{"formula": "a-SiO₂", "case": "one CH4 molecule", "xc": "rev-vdW-DF2 on r²SCAN+rVV10 geometries", "remark": "not checked against measurements; a learned potential made the glass", "solution energy at the most stable site (relative to the free gas, negative if bound, median of 5 cells) [eV]": -0.29}
{"formula": "non-crystalline SiBCN with 8 atom % H (represented by Si₂₈B₂₄N₅₄C₈H₁₀)", "case": "one Kr atom", "xc": "r²SCAN on r²SCAN+rVV10 geometries", "remark": "not checked against measurements; the glass is a bond-switching model; in some cells counted from a lower form of the glass", "solution energy at the most stable site (relative to the free gas, negative if bound, median of 5 cells) [eV]": 0.00}